Q: What does RPBE give for pseudomorphic Au on Ag(111) (remark: the same calculation in r2SCAN+rVV10 missed its lab check on wetting)?
A: The incremental formation energy per atom of layer 1 vs. unstrained bulk metal (negative values indicate wetting) is -0.13 eV, the energy change per atom on transferring metal from its unstrained bulk to monolayer 2 is 0.04 eV, the energy change per atom on transferring metal from its unstrained bulk to monolayer 3 is 0.04 eV, the excess surface energy of the monolayer-covered substrate over the bare substrate, bulk-metal reference is -0.28 J/m2, the energy released per atom on forming the first monolayer from free gas-phase atoms (positive if exothermic) is 2.59 eV and the ΔE_bury per atom (first ML beneath one substrate layer) is 0.05 eV.

Task: estimate the LC-ωPBE-D3(BJ)/SMD//B3LYP-D4 result for hydrolysis of the Ge–O bond in the GeO₂ cluster model GeCl(OH)₂-OGeH₃ by H2O in aqueous solution (associative mechanism, in pure water, 3 extra water molecules treated explicitly) (remark: this method missed its lab check; the change with temperature is unreliable).
Answer: log10 of the Eyring rate constant per bond (s⁻¹) in pure water at 80 °C 6.7 and log10 of the Eyring rate constant per bond (s⁻¹) in pure water at 160 °C 6.3